Calculated properties

We ran CCSD(T)//ωB97X-D3(BJ) on the gas-phase dissociative electron attachment e⁻ + BH2(iPr) → BH(iPr)⁻ + H (remark: not checked against measurements; a ground state's spin is unsure) and found that its thermochemical threshold at 0 K is 4.19 eV.
When the reaction Si-O + NH3 → Si-NH2 + H-O of one molecule with one Si-O bond in Si₃₀C₁₀O₅₅H₃₀ supercell representing OSG (SiCOH) with 1 terminal methyl per 3 Si (for one representative 1.61 Å Si–O bond, attacked Si coordinated by 4 O, leaving O by 2 Si, Si–O–Si angle 132°) is calculated with transition-state theory on r2SCAN+rVV10 (remark: not checked against measurements; the glass is a bond-switching model; no tunnelling or back reaction), the lg A at 900 °C (prefactor A in s⁻¹, incl. ZPVE contribution) is 11.3.